DFT results

Ba2PdGa3 [Fmmm] by r²SCAN → interband ε2 (0.5 eV) 36, interband ε2 (0.75 eV) 30, interband ε2 (1 eV) 25, interband ε2 (1.25 eV) 26, interband ε2 (1.5 eV) 22, interband ε2 (2 eV) 9.4
Co1 Mo1 O6 Sr2 [C2/m, #12] by r2SCAN+U → nearest neighbours (Mo–O) 1.91 Å, nearest neighbours (Co–O) 2.08 Å, nearest neighbours (Sr–O) 2.53 Å
B1 Hf2 Sn1 [R-3m, #166] by r²SCAN → electrons per atom (filled shells, Hf 5d) 2.9, band centre from the Fermi level (filled shells, Hf 5d) -2.30 eV, electrons per atom (filled shells, Sn 5s) 1.4, band centre from the Fermi level (filled shells, Sn 5s) -7.36 eV, electrons per atom (filled shells, Sn 5p) 2.8, band centre from the Fermi level (filled shells, Sn 5p) -2.65 eV
Y12SnSi4S28 [P1] by HSE06 → theoretical band gap with spin-orbit coupling 2.56 eV